Ga4PAs2Sb in #82 / HSE / heat of formation: -0.4 eV/atom
MgLu2TiO6 in P21/c / r²SCAN+rVV10 / heat of formation: -3.6 eV/atom
SnPd7P2Te2 in #139 / TM (remark: doubtful: it includes the strain energy of another functional's geometry) / heat of formation: -0.4 eV/atom
Ti3Au4Al in I4/mmm / r²SCAN (remark: doubtful: it includes the strain energy of another functional's geometry) / heat of formation: -0.5 eV/atom
Ga4Cu4Ca3 in #217 / HSE (remark: doubtful: it includes the strain energy of another functional's geometry) / heat of formation: -0.3 eV/atom
PtRh4 in #87 / HSE (remark: doubtful: it includes the strain energy of another functional's geometry) / heat of formation: 0.0 eV/atom
Al2AgAu2La in #164 / r²SCAN / heat of formation: -0.6 eV/atom
WMoC2 in Imm2 / GGA-PBEsol / heat of formation: -0.2 eV/atom
U2O2Te in I4/mmm / HSE (remark: doubtful: it includes the strain energy of another functional's geometry) / heat of formation: -2.8 eV/atom
Ga2Cu2ScCa in #164 / HSE (remark: doubtful: it includes the strain energy of another functional's geometry) / heat of formation: -0.5 eV/atom
Zn3HgSe4 in #156 / optB88-vdW (remark: doubtful: it includes the strain energy of another functional's geometry) / heat of formation: -0.5 eV/atom
CaSr3N2H2 in #166 / PET-OMAD-S (machine-learned potential) / heat of formation: -0.7 eV/atom